With SevenNet-0 (machine-learned potential), we obtain for ordered Cd₀.₅Zn₀.₅In₂O₄ in F4̄3m, #216 (remark: without LO-TO splitting) a highest-frequency Γ mode without LO–TO splitting of 587 cm-1.